Within r2SCAN+rVV10, against HSE06's band edges, Si on the As site in alacranite (As<sub>8</sub>S<sub>9</sub>) is found to have a depth of the donor charge transition level from the CBM of 1.85 eV, an acceptor charge transition level referenced to the VBM of 1.41 eV and a min(E<sub>T</sub> − E<sub>V</sub>, E<sub>C</sub> − E<sub>T</sub>) for the deepest defect level of 0.98 eV.
Within r2SCAN, against HSE06's band edges, interstitial Mg in InAlP2 (P-4m2) is found to have a depth of the donor charge transition level from the CBM of 0.22 eV and a min(E<sub>T</sub> − E<sub>V</sub>, E<sub>C</sub> − E<sub>T</sub>) for the deepest defect level of 0.22 eV.
Within a hydrogen-like model (on r2SCAN's band mass), interstitial Ag in In3AlO6 (R-3) (remark: a hydrogen-like estimate) is found to have a depth of the donor charge transition level from the CBM of 0.03 eV.
Within r2SCAN, against HSE06's band edges, Bi on the S site in Ga<sub>2</sub>Ag<sub>2</sub>SeS<sub>3</sub> (C2, No. 5) is found to have a depth of the donor charge transition level from the CBM of 1.40 eV, an acceptor charge transition level referenced to the VBM of 1.57 eV and a min(E<sub>T</sub> − E<sub>V</sub>, E<sub>C</sub> − E<sub>T</sub>) for the deepest defect level of 0.63 eV.
Within a hydrogen-like model (on r2SCAN+rVV10's band mass), Na in an interstitial position in CuAg<sub>2</sub>PTe<sub>4</sub> (I-4, No. 82) (remark: a hydrogen-like estimate) is found to have a depth of the donor charge transition level from the CBM of 0.02 eV and a min(E<sub>T</sub> − E<sub>V</sub>, E<sub>C</sub> − E<sub>T</sub>) for the deepest defect level of 0.02 eV.
Within r2SCAN, against HSE06's band edges, interstitial N in Cu2HgGeSe2S2 (C2) is found to have a depth of the donor charge transition level from the CBM of 0.37 eV and a min(E<sub>T</sub> − E<sub>V</sub>, E<sub>C</sub> − E<sub>T</sub>) for the deepest defect level of 0.37 eV.
Within r2SCAN, against HSE06's band edges, V on Zn's site in Zn4Ta2O9 (P-3c1) is found to have a depth of the donor charge transition level from the CBM of 1.41 eV and a min(E<sub>T</sub> − E<sub>V</sub>, E<sub>C</sub> − E<sub>T</sub>) for the deepest defect level of 2.24 eV.
Within a hydrogen-like model (on r2SCAN+rVV10's band mass), Cu in an interstitial position in kawazulite (Bi<sub>2</sub>Te<sub>2</sub>Se) (remark: a hydrogen-like estimate) is found to have a depth of the donor charge transition level from the CBM of 0.00 eV and a min(E<sub>T</sub> − E<sub>V</sub>, E<sub>C</sub> − E<sub>T</sub>) for the deepest defect level of 0.00 eV.
Within r2SCAN, against HSE06's band edges, H in an interstitial position in GeSi<sub>7</sub> (P-43m, No. 215) is found to have a depth of the donor charge transition level from the CBM of 0.30 eV, a min(E<sub>T</sub> − E<sub>V</sub>, E<sub>C</sub> − E<sub>T</sub>) for the deepest defect level of 0.30 eV, an acceptor charge transition level referenced to the VBM of 0.67 eV and an E<sub>f</sub>(H_i⁺, E<sub>F</sub> = E<sub>VBM</sub>) of 1.58 eV.
Within r2SCAN, against HSE06's band edges, vanadium on the Ti site in β-Ti<sub>4</sub>Bi<sub>2</sub>O<sub>11</sub> is found to have a depth of the donor charge transition level from the CBM of 1.25 eV, an acceptor charge transition level referenced to the VBM of 2.78 eV and a min(E<sub>T</sub> − E<sub>V</sub>, E<sub>C</sub> − E<sub>T</sub>) for the deepest defect level of 1.25 eV.
Within r2SCAN, against HSE06's band edges, Cl in an interstitial position in ZnMg<sub>5</sub>N<sub>4</sub> (Pmmn, No. 59) is found to have a depth of the donor charge transition level from the CBM of 0.75 eV and a min(E<sub>T</sub> − E<sub>V</sub>, E<sub>C</sub> − E<sub>T</sub>) for the deepest defect level of 0.75 eV.
Cr on the Si site in low quartz (SiO<sub>2</sub>) was studied in r2SCAN, against HSE06's band edges, where its depth of the donor charge transition level from the CBM equals 5.67 eV, its acceptor charge transition level referenced to the VBM equals 5.07 eV and its min(E<sub>T</sub> − E<sub>V</sub>, E<sub>C</sub> − E<sub>T</sub>) for the deepest defect level equals 2.71 eV.
C in an interstitial position in Cd<sub>3</sub>Se<sub>2</sub>S (Cc, No. 9) was studied in r2SCAN+rVV10, against HSE06's band edges, where its depth of the donor charge transition level from the CBM equals 0.51 eV and its min(E<sub>T</sub> − E<sub>V</sub>, E<sub>C</sub> − E<sub>T</sub>) for the deepest defect level equals 0.51 eV.
Within r2SCAN+rVV10, against HSE06's band edges, interstitial I in GaAlSb2 (P-4m2) is found to have a depth of the donor charge transition level from the CBM of 0.16 eV and a min(E<sub>T</sub> − E<sub>V</sub>, E<sub>C</sub> − E<sub>T</sub>) for the deepest defect level of 0.16 eV.
Rh on the Cu site in Cu<sub>3</sub>PSe<sub>2</sub>S<sub>2</sub> (Pmn2<sub>1</sub>, No. 31) was studied in r2SCAN, against HSE06's band edges, where its depth of the donor charge transition level from the CBM equals 0.98 eV, its acceptor charge transition level referenced to the VBM equals 1.17 eV and its min(E<sub>T</sub> − E<sub>V</sub>, E<sub>C</sub> − E<sub>T</sub>) for the deepest defect level equals 0.59 eV.
V on Sn's site in La3SnO6 (R-3) was studied in r2SCAN, against HSE06's band edges, where its depth of the donor charge transition level from the CBM equals 2.36 eV, its acceptor charge transition level referenced to the VBM equals 1.38 eV and its min(E<sub>T</sub> − E<sub>V</sub>, E<sub>C</sub> − E<sub>T</sub>) for the deepest defect level equals 1.38 eV.
K in an interstitial position in Sc<sub>2</sub>TeS<sub>2</sub> (Immm, No. 71) was studied in a hydrogen-like model (on r2SCAN+rVV10's band mass) (remark: a hydrogen-like estimate), where its depth of the donor charge transition level from the CBM equals 0.03 eV and its min(E<sub>T</sub> − E<sub>V</sub>, E<sub>C</sub> − E<sub>T</sub>) for the deepest defect level equals 0.03 eV.
Interstitial Ni in delafossite CuAlO2 (R-3m) was studied in r2SCAN, against HSE06's band edges, where its depth of the donor charge transition level from the CBM equals 1.02 eV, its acceptor charge transition level referenced to the VBM equals 2.47 eV and its min(E<sub>T</sub> − E<sub>V</sub>, E<sub>C</sub> − E<sub>T</sub>) for the deepest defect level equals 1.02 eV.
Li in an interstitial position in PbS<sub>2</sub> (I4/mcm, No. 140) was studied in a hydrogen-like model (on r2SCAN's band mass) (remark: a hydrogen-like estimate), where its depth of the donor charge transition level from the CBM equals 0.00 eV and its min(E<sub>T</sub> − E<sub>V</sub>, E<sub>C</sub> − E<sub>T</sub>) for the deepest defect level equals 0.00 eV.
Te vacancy in Al2GeTe (I-42d) was studied in r2SCAN, against HSE06's band edges, where its depth of the donor charge transition level from the CBM equals 1.04 eV, its acceptor charge transition level referenced to the VBM equals 1.15 eV and its min(E<sub>T</sub> − E<sub>V</sub>, E<sub>C</sub> − E<sub>T</sub>) for the deepest defect level equals 0.59 eV.
Within r2SCAN, against HSE06's band edges, Mg vacancy in MgTa2O6 (P42/mnm) is found to have a depth of the donor charge transition level from the CBM of 3.64 eV, an acceptor charge transition level referenced to the VBM of 0.76 eV and a min(E<sub>T</sub> − E<sub>V</sub>, E<sub>C</sub> − E<sub>T</sub>) for the deepest defect level of 0.76 eV.
Cr on the Ag site in Ga<sub>2</sub>InAg<sub>3</sub>Se<sub>6</sub> (I-4, No. 82) was studied in r2SCAN+rVV10, against HSE06's band edges, where its depth of the donor charge transition level from the CBM equals 0.24 eV and its min(E<sub>T</sub> − E<sub>V</sub>, E<sub>C</sub> − E<sub>T</sub>) for the deepest defect level equals 0.24 eV.
Cl in an interstitial position in pyrochlore Ta<sub>2</sub>Ca<sub>2</sub>O<sub>7</sub> was studied in r2SCAN, against HSE06's band edges, where its depth of the donor charge transition level from the CBM equals 2.09 eV, its acceptor charge transition level referenced to the VBM equals 2.15 eV and its min(E<sub>T</sub> − E<sub>V</sub>, E<sub>C</sub> − E<sub>T</sub>) for the deepest defect level equals 1.67 eV.
Within r2SCAN, against HSE06's band edges, Pd in an interstitial position in GeS<sub>2</sub> (I-42d, No. 122) is found to have a depth of the donor charge transition level from the CBM of 1.91 eV and a min(E<sub>T</sub> − E<sub>V</sub>, E<sub>C</sub> − E<sub>T</sub>) for the deepest defect level of 1.79 eV.
Within r2SCAN, against HSE06's band edges, Li vacancy in Li2TaNbO6 (R3) is found to have a depth of the donor charge transition level from the CBM of 4.16 eV, an acceptor charge transition level referenced to the VBM of 0.94 eV and a min(E<sub>T</sub> − E<sub>V</sub>, E<sub>C</sub> − E<sub>T</sub>) for the deepest defect level of 0.94 eV.
Within a hydrogen-like model (on r2SCAN's band mass), Ag in an interstitial position in Tm<sub>3</sub>NdS<sub>6</sub> (P2<sub>1</sub>/m, No. 11) (remark: a hydrogen-like estimate; 4f levels left out) is found to have a depth of the donor charge transition level from the CBM of 0.04 eV and a min(E<sub>T</sub> − E<sub>V</sub>, E<sub>C</sub> − E<sub>T</sub>) for the deepest defect level of 0.04 eV.
Within r2SCAN, against HSE06's band edges, Cl on the O site in TiZn<sub>2</sub>O<sub>4</sub> (Imma, No. 74) is found to have a depth of the donor charge transition level from the CBM of 0.43 eV and a min(E<sub>T</sub> − E<sub>V</sub>, E<sub>C</sub> − E<sub>T</sub>) for the deepest defect level of 0.43 eV.
Cu in an interstitial position in VErO<sub>4</sub> (I4<sub>1</sub>/a, No. 88) was studied in r2SCAN, against HSE06's band edges (remark: 4f levels left out), where its depth of the donor charge transition level from the CBM equals 0.86 eV and its min(E<sub>T</sub> − E<sub>V</sub>, E<sub>C</sub> − E<sub>T</sub>) for the deepest defect level equals 1.95 eV.
Br in an interstitial position in verbeekite (PdSe<sub>2</sub>) was studied in a hydrogen-like model (on r2SCAN's band mass) (remark: a hydrogen-like estimate), where its depth of the donor charge transition level from the CBM equals 0.01 eV and its min(E<sub>T</sub> − E<sub>V</sub>, E<sub>C</sub> − E<sub>T</sub>) for the deepest defect level equals 0.01 eV.
Within r2SCAN, against HSE06's band edges, Fe in an interstitial position in δ′-SrSiO<sub>3</sub> is found to have a depth of the donor charge transition level from the CBM of 1.62 eV, an acceptor charge transition level referenced to the VBM of 5.22 eV and a min(E<sub>T</sub> − E<sub>V</sub>, E<sub>C</sub> − E<sub>T</sub>) for the deepest defect level of 2.96 eV.
N on S's site in Mg3CdS4 (P-43m) was studied in r2SCAN, against HSE06's band edges, where its depth of the donor charge transition level from the CBM equals 3.10 eV, its acceptor charge transition level referenced to the VBM equals 1.17 eV, its min(E<sub>T</sub> − E<sub>V</sub>, E<sub>C</sub> − E<sub>T</sub>) for the deepest defect level equals 1.17 eV, its photon energy ħω_max at the maximum of the defect emission band equals 1.97 eV and its classical capture barrier equals 1.51 eV.
Mn on the vanadium site in V<sub>2</sub>Bi<sub>24</sub>O<sub>41</sub> (P222, No. 16) was studied in r2SCAN, against HSE06's band edges, where its depth of the donor charge transition level from the CBM equals 2.14 eV, its acceptor charge transition level referenced to the VBM equals 1.71 eV and its min(E<sub>T</sub> − E<sub>V</sub>, E<sub>C</sub> − E<sub>T</sub>) for the deepest defect level equals 1.09 eV.